Computed values

## Sc₃ZrN₄ (No. 65)
G₀W₀@r2SCAN results
remark: a lower bound
lifetime of holes at 2 eV by G0W0: 32.9 fs
inelastic mean free path of holes at 2 eV by G0W0: 14.5 nm

## CaBeP (P63/mmc)
G₀W₀@r2SCAN results
remark: a lower bound
lifetime of holes at 2 eV by G0W0: 32.9 fs
inelastic mean free path of holes at 2 eV by G0W0: 13.4 nm

## LaBiTe (No. 129), start: r²SCAN
G₀W₀@r2SCAN results
lifetime of holes at 2 eV by G0W0: 12.1 fs
inelastic mean free path of holes at 2 eV by G0W0: 4.1 nm
inelastic mean free path of electrons at 5 eV by G0W0: 0.9 nm